When MoVN$_2$ [P$\bar{6}$m2, hexagonal] (cell parameters taken from TiMoN$_2$) is calculated with DFT (PBEsol), the density of states within about 0.2 eV of the Fermi energy is 0.501 states/eV per atom and the average Fermi velocity is 4.024 10⁵ m/s.

When NiAs-type chromium monoantimonide (+2% axial strain in the [11$\bar{2}$0] direction) is calculated with PET-OMat-S (machine-learned potential), the E$_{strained}$ − E$_{unstrained}$ is 2.051 meV per atom and the axial stress under uniaxial loading (tensile positive) is 1.629 GPa.

When Nb$_6$TaN$_7$ [P$\bar{6}$m2, hexagonal] (+2.4% biaxial strain in (0001), no Poisson relaxation) is calculated with MACE-MPA-0 (machine-learned potential), the E$_{strained}$ − E$_{unstrained}$ is 34.51 meV per atom and the half-trace of the in-plane stress tensor (compression negative) is 19.90 GPa.

We ran PBEsol+D3 on Al$_5$InSb$_6$ [P31m, trigonal] and found that its theoretical band-gap energy is 0.94 eV.